Simulation summary

hydroxylated wz-ZnO(0001) (5.6 μ-OH nm⁻²), surface O atom (bonded to 2 H and Zn; donating an H bond to O; 0.6 Å above the adsorbate-free surface's top heavy atom) beside intact adsorbed CO2, 0.92 nm⁻² coverage / r2SCAN ΔSCF on r2SCAN+rVV10 geometries (remark: the slab has an unscreened polarization field; the slab's own field lowers the top's lines by roughly 0.2 eV against the substrate's; a bond of the surface opens) / BE(O 1s) relative to E_vac of the surface prior to adsorption (single-line experimental calibration) 536.54 eV / oxygen 1s core-electron binding energy shift (ΔCEBE) from the same level in the substrate 3.26 eV / initial-state O 1s chemical shift referenced to the substrate signal 1.28 eV
clean monoclinic HfO2(-111) slab, surface O atom (bonded to 2 Hf, and to Ge of the adsorbate; 0.1 Å above the adsorbate-free surface's top heavy atom) beside reacted GeCl4 (split into Cl3Ge (on Hf and O) and Cl (on Hf)), 0.76 nm⁻² coverage / HSE06 ΔSCF on r2SCAN+rVV10 geometries (remark: its lab check passed, but had no case like this; other products may be lower) / BE(O 1s) relative to E_vac of the surface prior to adsorption (single-line experimental calibration) 536.81 eV / oxygen 1s core-electron binding energy shift (ΔCEBE) from the same level in the substrate 1.32 eV